| formula | space group | method | result |
|---|---|---|---|
| La2PdCuZn4 | Amm2 | r2SCAN | cell volume per atom 19.5 Å³/atom |
| silver titanium sulfide (Ag3TiS4) | P-43m | r2SCAN+rVV10 | absorptive part of the interband relative permittivity at 3 eV 4.3; absorptive part of the interband relative permittivity at 5 eV 3.5 |